{"compound": "Al₃AgTi₂", "space_group": "P3m1", "system": "(112̄0) surface plane, 8.7 Å film", "method": "DFT-HSE06", "computed energy gap [eV]": 0.00}
{"compound": "Ga₄CuNi₂Y", "space_group": "R3̄m", "system": "(112̄0) surface plane, 8.1 Å film", "method": "HSEsol", "computed energy gap [eV]": 0.00}
{"compound": "D024 Pt₃Ti", "space_group": "P6₃/mmc", "method": "r2SCAN+D3(BJ)-ATM+SOC", "computed energy gap [eV]": 0.00}
{"compound": "antifluorite Rb2O", "space_group": "Fm-3m", "method": "DFT-HSE06", "computed energy gap [eV]": 2.64}
{"compound": "VGeSb", "system": "film, in (100) orientation,, about 7 Å thick (on the ordered crystal's own axes), with Ti for the outermost V", "method": "DFT-PBEsol", "computed energy gap [eV]": 0.00}
{"compound": "ZrGe", "space_group": "Cmcm", "system": "(010) surface plane, 10.1 Å film", "method": "DFT-r2SCAN", "computed energy gap [eV]": 0.00, "experiment": "bulk ZrGe (Pnma): band gap 0 eV (metallic, no gap)"}
{"compound": "TaLa₂N₃O", "space_group": "Immm", "system": "(100) surface plane, 7.9 Å film", "method": "DFT-HSE06", "computed energy gap [eV]": 1.95}
{"compound": "Ir₃TeS", "space_group": "R3", "method": "OFR2", "computed energy gap [eV]": 0.00}
{"compound": "VPd11", "space_group": "Cmmm", "method": "DFT-HSE06", "computed energy gap [eV]": 0.00}
{"compound": "rutile SnO2", "space_group": "P42/mnm", "system": "(101) surface, 8.0 Å film", "method": "DFT-r2SCAN", "computed energy gap [eV]": 1.28, "experiment": "bulk SnO2 (rutile, P42/mnm): band gap 3.5 eV"}
{"compound": "InGa2As3", "space_group": "C2", "method": "DFT-HSE06", "computed energy gap [eV]": 0.87}
{"compound": "Sn₃IrCa₃", "space_group": "C2/m", "method": "DFT-HSE06", "computed energy gap [eV]": 0.00}